With DFT-PBEsol, we obtain for W2AlInSe8 [Cm] (remark: doubtful: two programs disagree under PBEsol) a real part of the complex refractive index at 589 nm of 3.081.

Calculations on Sr₂ZnPBi [P2₁/m, monoclinic] with DFT-r2SCAN yield a calculated minimum vertical band gap of 0.681 eV.

Calculations on TiSi₄C₅ [R3m, rhombohedral] (uniaxial strain ∥ [11̄00]: +1%) with PET-OMat-S (machine-learned potential) yield a ΔE vs. the undeformed cell of 1.229 meV/atom and an applied uniaxial stress (σ > 0 for tension) of 3.626 GPa.

Calculations on MgPbSSe [R3m, rhombohedral] (uniaxial strain ∥ [0001]: -1.2%) with DFT-PBEsol yield a softest optical mode frequency at q = 0 (negative if unstable) of 75.53 1/cm.